Calculated properties

* Mn₃Cr₂Sn(PO₄)₆ (P1, triclinic): r²SCAN+U modulus of the Cr atomic spin moment with SO coupling 2.49 μ_B
* Ba₂Au₄GaSn₃ (P4̄m2, tetragonal): r2SCAN real part ε1 of the complex permittivity for 633 nm light -4.9, ε″(633 nm) 17
* Cu₂NiTe₃ (P2₁/m, monoclinic): r²SCAN+rVV10 density of states at the Fermi energy 0.65 per eV per atom
* YNiRh2Si2 (Imma): r2SCAN absorptive part of the interband relative permittivity at 0.5 eV 38, absorptive part of the interband relative permittivity at 0.75 eV 32, absorptive part of the interband relative permittivity at 1 eV 26, absorptive part of the interband relative permittivity at 1.25 eV 25, absorptive part of the interband relative permittivity at 1.5 eV 24, absorptive part of the interband relative permittivity at 2 eV 19
* Ba3Np2PuO9 (C2/m): HSE06 calculated minimum direct band gap 2.85 eV
* TaNb₃Ga₂ (Cmmm, orthorhombic): r2SCAN elastic constant C44 95.5 GPa, elastic constant C55 125 GPa, elastic constant C66 69.9 GPa
* La2Au2Al3 (C2/m): r2SCAN product of resistivity and electron mean free path along the least favourable axis 22.6 ×10⁻¹⁶ Ω m²
* Rb2Ce2USe6 (C2/m): r²SCAN+rVV10 V/N 35.0 A^3/atom
* AgCoO3 (P-1): r²SCAN+U energy above the convex hull 186 meV/atom, volumetric mass density 6.76 g/cm3
* sodium ditungstate (Na₂W₂O₇) (Cmce, orthorhombic): r2SCAN W–O nearest-neighbor distance 1.74 Å, Na–O nearest-neighbor distance 2.35 Å
* C₁₂H₁₂CuN₈ (P1̄, triclinic): r²SCAN+rVV10 per-atom electron population of the occupied Cu(3d) states 9.3, band center ε_3d − E_VBM of occupied Cu states -2.32 eV, per-atom electron population of the occupied C(2p) states 2.7, band center ε_2p − E_VBM of occupied C states -5.86 eV, per-atom electron population of the occupied N(2p) states 3.3, band center ε_2p − E_VBM of occupied N states -5.04 eV
* LiCmOSe (P4/nmm, tetragonal): r²SCAN shifted to the HSE06 gap refractive index extrapolated to infinite wavelength 2.35, clamped-ion dielectric permittivity ε(∞) 5.54, real part of the complex refractive index at 589 nm 2.46, Δn (long-wavelength limit) 0.088, Δn at 589 nm 0.106, Abbe number Vd 17
* HfCuGeAs (P4/nmm, tetragonal): r2SCAN optical reflectivity R at 450 nm 48 %, optical reflectivity R at 550 nm 48 %, optical reflectivity R at 633 nm 46 %, optical reflectivity R at 650 nm 47 %
* Y5P4Se (C2/m): r2SCAN spectral extent of optical hyperbolicity 0.00 eV, mean ε2 over 800–2500 nm (interband only, no Drude term) 0.30
* Y₂IrGa₃ (P6₃/mmc, hexagonal): r2SCAN site-projected magnetic moment of Y 0.08 μ_B, site-projected magnetic moment of Ir -0.04 μ_B
* Mg3Cu13 (P4mm): r2SCAN incompressibility 122 GPa